DFT results

* monoclinic ZrO2 (P21/c), Mg on Zr's site next to a vacancy of O, charge -1, spin 1/2, on the O site with 3 Zr at a mean 2.09 Å, about C1 symmetry, nucleus: Zr with 6 O at 2.04 to 2.26 Å, with the most spin: HSE06 hybrid DFT (remark: hardly checked against measurements for such a metal; the orbital term is left out, and may be large; the isotropic part lacks core polarization) axial ⁹¹Zr hyperfine coupling b (A∥ = a + 2b) -15.9 MHz